Calculated properties

## PbMnZrO5 (R3)
r²SCAN+U+rVV10 results
remark: the magnetic order is undecided
magnetization M: 0.38 μB/atom

## h-MgO
r²SCAN results
magnetization M: 0.00 μB/atom